Computed values

According to DFT (r2SCAN), Fr$_{3}$KBrCl$_{3}$ (Amm2, orthorhombic) has a Voigt–Reuss–Hill shear modulus of 6.13 GPa, a Hill-averaged Young's modulus of 16.05 GPa, an alloy formation enthalpy from the Cmmm parent compounds Fr$_{3}$KBr$_{4}$ and Fr$_{3}$KCl$_{4}$ of -0.150 meV/atom, a Poisson's ratio (Voigt–Reuss–Hill average) of 0.309, a polycrystalline P-wave velocity of 2.277 km/s and a transverse acoustic velocity v$_{T}$ in polycrystalline form of 1.197 km/s.
According to MS-PBEl, a L12 UAl$_{3}$(1 1 1) slab (12.2 Å thick film) (remark: not the ground state; doubtful) has a work function of 3.50 eV.